Mg4CdO5 (R-3m) | derived from a search for surface states (r2SCAN) | semilocal E_g(surface)/E_g(bulk): 88 %
Cd2BeTe3 (P2_1/c, No. 14) | derived from a search for surface states (r2SCAN+rVV10) (remark: may differ on a face or cut of like energy) | semilocal E_g(surface)/E_g(bulk): 100 %
Mg3ZnBeTe5 (P1, No. 1) | derived from a search for surface states (r2SCAN+rVV10) (remark: may differ on a face or cut of like energy) | semilocal E_g(surface)/E_g(bulk): 96 %
Cu2MgSiTe4 (I-42m, No. 121) | derived from a search for surface states (r2SCAN+rVV10) | semilocal E_g(surface)/E_g(bulk): 97 %
rock-salt MgSe (Fm-3m) | derived from a search for surface states (r2SCAN+rVV10) | semilocal E_g(surface)/E_g(bulk): 99 %
chalcopyrite copper aluminum telluride | derived from a search for surface states (r2SCAN) (remark: may differ on a face or cut of like energy) | semilocal E_g(surface)/E_g(bulk): 69 %
GaAlP2 (Pna21) | derived from a search for surface states (r2SCAN) (remark: may differ on a face or cut of like energy) | semilocal E_g(surface)/E_g(bulk): 94 %
Al2Ge2O7 (Fdd2, No. 43) | derived from a search for surface states (r2SCAN) | semilocal E_g(surface)/E_g(bulk): 90 %
RaAgAuGeS4 (C2, No. 5) | derived from a search for surface states (r2SCAN) | semilocal E_g(surface)/E_g(bulk): 100 %
delafossite copper scandium oxide (R-3m, No. 166) | derived from a search for surface states (r2SCAN) | semilocal E_g(surface)/E_g(bulk): 96 %
Mg2C (Fm-3m) | derived from a search for surface states (r2SCAN) | semilocal E_g(surface)/E_g(bulk): 96 %
barium pyroarsenate (P-1, No. 2) | derived from a search for surface states (r2SCAN) | semilocal E_g(surface)/E_g(bulk): 95 %
Be2Si2As3P (C2, No. 5) | derived from a search for surface states (r2SCAN) (remark: may differ on a face or cut of like energy) | semilocal E_g(surface)/E_g(bulk): 47 %
AgBeAlTe3 (Cc, No. 9) | derived from a search for surface states (r2SCAN+rVV10) | semilocal E_g(surface)/E_g(bulk): 97 %
Tl2In2SeS3 (C2/c) | derived from a search for surface states (r2SCAN+rVV10) | semilocal E_g(surface)/E_g(bulk): 100 %
BaAg2GeS4 (I-42m) | derived from a search for surface states (r2SCAN) (remark: may differ on a face or cut of like energy) | semilocal E_g(surface)/E_g(bulk): 100 %
Be2GaPN4 (Pmn2_1, No. 31) | derived from a search for surface states (r2SCAN) | semilocal E_g(surface)/E_g(bulk): 94 %
Nd2Ge3O9 (P-1) | derived from a search for surface states (r2SCAN) (remark: may differ on a face or cut of like energy; 4f levels left out) | semilocal E_g(surface)/E_g(bulk): 89 %
Ga2Si3O9 (P-1, No. 2) | derived from a search for surface states (r2SCAN) (remark: may differ on a face or cut of like energy) | semilocal E_g(surface)/E_g(bulk): 75 %
InAlO3 (C2/m) | derived from a search for surface states (r2SCAN) | semilocal E_g(surface)/E_g(bulk): 98 %
MgZn2Be3Te6 (Pna2_1, No. 33) | derived from a search for surface states (r2SCAN+rVV10) (remark: may differ on a face or cut of like energy) | semilocal E_g(surface)/E_g(bulk): 98 %
Sr3(BO3)As (P63/mmc) | derived from a search for surface states (r2SCAN) (remark: may differ on a face or cut of like energy) | semilocal E_g(surface)/E_g(bulk): 34 %
MgZnBe2Se3S (Pm, No. 6) | derived from a search for surface states (r2SCAN+rVV10) (remark: may differ on a face or cut of like energy) | semilocal E_g(surface)/E_g(bulk): 89 %
Mg3Be8Al6Ge2N16 (P-3m1, No. 164) | derived from a search for surface states (r2SCAN) | semilocal E_g(surface)/E_g(bulk): 94 %